Task: estimate the PBEsol on r2SCAN+rVV10 geometries result for a freestanding ZnO thin film with (0001) orientation and 7 cation layers derived from the wurtzite structure (P63mc) (2×2 cell, 2 OH⁻ on the positive face and 2 H⁺ on the negative face, 1 Mg substituting Zn per 36 Å² cell, dopants in the outermost cation layer of the positive face) (remark: not checked against measurements).
Answer: solution energy (taking up rock-salt MgO and giving off wurtzite ZnO) -0.088 eV per Mg